DFT results

crystal	symmetry	case	theory	remark	result
tetragonal EuCo$_{4}$P$_{3}$	No. 123	with the lattice vectors of EuCu$_{4}$P$_{3}$	HSE06	-	N(E) within ~0.2 eV of E$_{F}$ 0.247 states/eV per atom; spin polarisation near the Fermi level 6.94 %; maximum site-projected spin moment 6.863 Bohr magnetons
InTiPt6	P4/mmm	-	r2SCAN	-	N(E) within ~0.2 eV of E$_{F}$ 0.516 states/eV per atom
rhombohedral Co$_{2}$Al$_{2}$Cu	No. 160	-	PBEsol	-	N(E) within ~0.2 eV of E$_{F}$ 0.840 states/eV per atom; spin polarisation near the Fermi level -32.24 %; maximum site-projected spin moment 1.053 Bohr magnetons
tetragonal Ag$_{8}$Pb	No. 139	-	HSE06	doubtful	N(E) within ~0.2 eV of E$_{F}$ 0.196 states/eV per atom